Calculated properties

Q: What does r2SCAN+rVV10 with HSE06 band edges give for orthorhombic LaYO3(001)/hexagonal SrAs(10-10)?
A: The Ev(LaYO3) - Ev(SrAs) is -2.48 eV and the Ec(LaYO3) - Ec(SrAs) is 3.30 eV.